crystal	system	theory	remark	result
α-cristobalite SiO2(101) with a surface fluorine density of 4.9 nm⁻²	etch step (*O)3SiF + FNO(g) → (*O)2SiF2 + *ONO (FNO breaking the Si-O back bond), 1.63 nm² cell	HSE06-D3(BJ)//r²SCAN+rVV10 with a ωB97M-V cluster correction	r2SCAN+rVV10 missed its lab check on barriers; a lower path may exist	E(TS) − E(adsorbed reactants) 0.68 eV; ΔE‡ measured from the separated reactants 0.48 eV; back-reaction barrier 0.05 eV; largest energy rise from any state to a later one on the reaction profile (overall barrier) 0.70 eV
H/Si(110)	reaction SiHCl(g) + H* → SiH2Cl* (insertion in a surface bond) at a surface Si atom, 1.25 nm² cell	rev-vdW-DF2//r²SCAN+rVV10	not checked against measurements	surface reaction barrier from the adsorbed reactant, E_act 0.19 eV; apparent barrier referenced to separated reactants -0.51 eV; reverse barrier height Eb,rev 1.67 eV